| Compound | Space group | System | Theory | Computed band gap [eV] |
|---|---|---|---|---|
| MgIrP (100) surface | #62 | film thickness 6.4 Å | r2SCAN | 0.00 |